DFT results

Within r2SCAN+SOC, a W(Nb) center (14-fold site) in VNb8 [I4/mmm] (doped with 12.5% tungsten) is found to have a density of electronic states g(E) within roughly 0.4 eV on either side of the Fermi level of 1.257 states/eV per atom. Ta2NbV2C5 [R-3m] was studied in HSEsol (remark: doubtful: the cells may differ in a second way, such as a distortion that only some of them made, so their differences needn't come from the stated change), where its density of electronic states g(E) within roughly 0.4 eV on either side of the Fermi level equals 0.300 states/eV per atom. An Al(Ge) center (next to 4 Au and 4 Hf) in ordered Hf0.5Zr0.5AuGe2 [P4mm] (1-in-16 replacement) was studied in HSE06, where its density of electronic states g(E) within roughly 0.4 eV on either side of the Fermi level equals 0.346 states/eV per atom. An As(Se) center (next to 3 Zr) in ZrHf2Se2Te4 [P3m1] (1-in-8 replacement) was studied in rVV10, where its density of electronic states g(E) within roughly 0.4 eV on either side of the Fermi level equals 0.240 states/eV per atom. Within PBEsol, a neutral N vacancy (site 2 of 4) in NbW2AlN4 [Pm] (32-atom cell) is found to have a density of electronic states g(E) within roughly 0.4 eV on either side of the Fermi level of 0.378 states/eV per atom. Within v2-sregTM, a neutral V(Mo) center in Ru3MoTi4 [P4/mmm] (32 atoms per supercell) is found to have a density of electronic states g(E) within roughly 0.4 eV on either side of the Fermi level of 0.547 states/eV per atom. Within r²SCAN, FeRhAs2 [Pmn21] is found to have a density of electronic states g(E) within roughly 0.4 eV on either side of the Fermi level of 0.427 states/eV per atom. A Ti(Zr) center in ZrY3O [R-3m] (1-in-7 replacement) was studied in HSE06, where its density of electronic states g(E) within roughly 0.4 eV on either side of the Fermi level equals 0.672 states/eV per atom, its spin polarisation in the vicinity of the Fermi level equals -21.74 %, its total spin magnetic moment of the cell equals 13.67 μB and its maximum local spin moment equals 2.338 μB.